Calculated properties

Within DFT-r2SCAN, silicon incorporated on the phosphorus sublattice (SiP) (site 2 of 2) in B7N5P2 [R3m] (25% Si-doped) (remark: doubtful: the k-mesh, or the interpolation on it, may be too coarse) is found to have a cell length a of 2.715 Å, a lattice parameter c of 48.66 Å, a mean dopant-site bond length (CN = 4) of 1.986 Å and a relative change in volume per atom of -0.372 %.
a MgPbS2(11-20) slab [R-3m] (9.7 Å thick layer) was studied in DFT-r2SCAN, where its ionization potential (IP) equals 4.45 eV.
a β-NaFeO2-type lithium indium sulfide(100) slab (3.4 Å thick layer) was studied in HISS, where its electron affinity equals 3.20 eV.
Cl4Cs2I2Tc [I4/mmm] was studied in DFT-PBEsol, where its density of states within about 0.4 eV of the Fermi energy equals 0.854 states/eV per atom.
Within DFT-r2SCAN, a FeMn4Ni4Pt(110) slab [P4/m] (4.7 Å thick layer) is found to have a surface energy of 2.00 J m-2.
Within DFT-r2SCAN, a F6PbZn(11-20) slab [R-3] (13.1 Å thick layer) is found to have a surface energy of 0.64 J m-2.
Within DFT-PBEsol, Cs2CuAuCl6 [I4/mmm] is found to have a harmonic average of the effective mass of holes over crystal directions of 0.299 m_e, a G_Hill of 9.27 GPa, a Hill Young's modulus E_H of 23.55 GPa, a single-crystal elastic constant C11 of 34.16 GPa and a single-crystal elastic constant C12 of 13.08 GPa.
Cadmium incorporated on the aluminum sublattice (CdAl) (site 1 of 2) in Al3As4Ga [I-42m] (site fraction 1/12) was studied in optB88-vdW (remark: doubtful: it includes the strain energy of another functional's geometry), where its energy of substitution equals 1.68 eV.
Within DFT-PBEsol, a neutral missing bromine atom (Va_Br) (next to 1 Cd and 2 V) in a sheet of Br6CdV2 (27 atoms/cell) (remark: not the ground state; doubtful) is found to have an E_vac − E_F of 4.90 eV.
Within DFT-r2SCAN, AgPd3Si4Zn2 [C2] is found to have a mean atomic volume of 16.4 A^3/atom.
Within DFT-PBEsol, an Al2GaPSb2(010) slab [Cm] (8.4 Å thick layer) is found to have a surface energy of 0.65 J m-2.
Within DFT-PBEsol, the (100) surface of Ti3GaN [P4/mbm] (11.3 Å film) is found to have a surface energy of 2.32 J m-2.
an Au2BaGeTe4(010) slab [I222] (7.9 Å thick layer) was studied in PBEsol+D3(BJ), where its electron affinity equals 4.17 eV.
Within DFT-r2SCAN, CsCl2 [I4/mmm] is found to have a theoretical largest gap near E_F of 2.686 eV and a theoretical HOMO-LUMO energy gap ΔE_HL of 2.686 eV.
The (100) surface of Mg3WRh4 [I4/mmm] (8.7 Å film) was studied in WC (remark: doubtful: it includes the strain energy of another functional's geometry), where its surface energy equals 2.03 J m-2.
Neutral tellurium on the niobium site (TeNb) in NbTe4Zr [C2/m] (36 atoms/cell) was studied in r2SCAN+D3(BJ), where its average nearest-neighbor outward relaxation at the defect site equals 0.113 Å and its largest displacement magnitude among host-lattice atoms equals 0.329 Å.